## ordered Bi2Te0.5S2.5, 2D slab
DFT (PBE) results
energy of mixing from Bi2Te3 and Bi2S3 as such sheets: 46.99 meV/atom